Computed values

With DFT (PBEsol), we obtain for In3GaAl3Sb7 [R3m] a theoretical band gap Eg of 0.00 eV.
With HSE06 hybrid DFT, we obtain for VPtGa intermetallic [F-43m, No. 216] a theoretical band gap Eg of 1.16 eV.
With HSE06 hybrid DFT, we obtain for LiNaAl2S4 [I-4] (on the lattice of LiAgAl2S4) a theoretical band gap Eg of 4.77 eV.
Calculations on La6 O1 S1 Sc2 [Fm-3m, No. 225] with DFT (PBEsol) yield a theoretical band gap Eg of 0.00 eV.
With HSE06 hybrid DFT, we obtain for GaGe2Sb [I-42d] (remark: doubtful) a theoretical band gap Eg of 0.26 eV.
Calculations on Ba1 Cl1 N3 [P21/m, No. 11] with HSE06 hybrid DFT yield a theoretical band gap Eg of 5.41 eV.
Calculations on Mg2ZnO3 [C2/c] with HSE06 hybrid DFT yield a theoretical band gap Eg of 4.52 eV.
Calculations on barium strontium cadmium telluride (BaSr2CdTe4) [P2/m, No. 10] with MN15 yield a theoretical band gap Eg of 2.40 eV.
Calculations on CsNaSn2O3 [C2] with r2SCANh yield a theoretical band gap Eg of 2.61 eV.
With DFT (PBEsol), we obtain for vanadium bismuth oxide (VBiO5) [C2/c, No. 15] ((001) biaxial strain, ε∥ = +1.5%, ε⊥ = 0) a theoretical band gap Eg of 0.89 eV.
Calculations on As1 H1 K1 Na1 [P3m1, No. 156] with DSH yield a theoretical band gap Eg of 1.96 eV.
With HSE06 hybrid DFT, we obtain for scandium telluride (Sc2Te3) [C2/c, No. 15] (external pressure of 2 GPa) a theoretical band gap Eg of 0.36 eV.
With HSE06 hybrid DFT, we obtain for NbAuAl2 [P4/mmm] a theoretical band gap Eg of 0.00 eV.
Calculations on Nb6AlBi intermetallic [Pm-3, No. 200] (cell parameters taken from Nb6InBi) with HSE06 hybrid DFT yield a theoretical band gap Eg of 0.00 eV.
With DFT (PBEsol), we obtain for MoAl intermetallic [Cmmm, No. 65] (cell parameters taken from NbAl) a theoretical band gap Eg of 0.00 eV.
With TPSS, we obtain for ordered CdSe0.5Te0.5 [Pmn21, No. 31] a theoretical band gap Eg of 0.56 eV.
With HSE12, we obtain for Al3 As1 In4 N6 [R3m, No. 160] a theoretical band gap Eg of 0.00 eV.
With HLE17, we obtain for Sc2InAlN4 [P4mm] a theoretical band gap Eg of 0.82 eV.
With HSE06 hybrid DFT, we obtain for tantalum molybdenum indium carbide (TaMoInC) [P-6m2, No. 187] a theoretical band gap Eg of 0.00 eV.
With HSE06 hybrid DFT, we obtain for ordered Mg0.5Zn0.5Se [R3m, No. 160] (external pressure of 6 GPa) a theoretical band gap Eg of 3.13 eV.
Calculations on MgPt6Al intermetallic [P4/mmm, No. 123] with HSE03+SOC yield a theoretical band gap Eg of 0.00 eV.
With HSE06 hybrid DFT, we obtain for calcium lutetium aluminum oxide (CaLu2AlO) [P4/mmm, No. 123] a theoretical band gap Eg of 0.00 eV.
With r2SCAN meta-GGA, we obtain for ScCuSe2 [R-3m] a theoretical band gap Eg of 1.18 eV.
Calculations on Ca3SSe2 [P-3m1] (at 1 GPa) with DFT-LDA yield a theoretical band gap Eg of 1.88 eV.
With HISS, we obtain for Al1 As3 Ga4 N2 [R3m, No. 160] (cell parameters taken from Ga4AlN2P3) a theoretical band gap Eg of 0.00 eV.
With M11, we obtain for B1 In2 P3 [I-4m2, No. 119] ((001)-plane biaxial strain: -1.5%) a theoretical band gap Eg of 5.41 eV.
With HISS, we obtain for RbK4AuP2 [R-3m] a theoretical band gap Eg of 2.06 eV.
Calculations on SrOBr [C2/m] (at 3 GPa) with HSE06+D3 yield a theoretical band gap Eg of 4.72 eV.
With HSE06 hybrid DFT, we obtain for Cd3 Pb1 Se4 Sn2 Te2 [C2, No. 5] a theoretical band gap Eg of 0.38 eV.
With M05, we obtain for As2 Cd1 P2 Sr4 Zn1 [Pm, No. 6] a theoretical band gap Eg of 1.98 eV.
Calculations on ZrNbMo intermetallic [I4mm, No. 107] with DFT-LDA yield a theoretical band gap Eg of 0.00 eV.
Calculations on SnSb2Te4 [R-3m] with LC-ωPBE yield a theoretical band gap Eg of 3.52 eV.